DFT results

1. ZrMoSi4 (space group P2), +1.6% uniaxial strain along [001], other dimensions held: DFT (PBEsol) density of states within about 0.4 eV of the Fermi level 0.319 states/eV per atom
2. TaVS5 (space group Pmm2, #25): DFT (LDA) volume 19.9 Å³ per atom
3. TaTe2 (space group R-3m), +3% uniaxial strain along [11-20], other dimensions held: DFT (LDA) lowest optical phonon at the zone centre (negative if imaginary) 110.5 cm⁻¹
4. Ba2HfZrO6 (space group Fm-3m, #225), under biaxial strain of +1% in the (001) plane: DFT (LDA) hole mass (harmonic mean over directions) 1.176 m_e, energy relative to the unstrained cell 3.532 meV/atom, mean in-plane stress, positive in tension 3.888 GPa